Calculated properties

With r2SCAN, we obtain for PdPtZn [Cm] a Pd 4d PDOS at EF (states/eV/Pd atom) of 0.43, a Pt 5d PDOS at EF (states/eV/Pt atom) of 0.56 and a Zn 3d PDOS at EF (states/eV/Zn atom) of 0.010.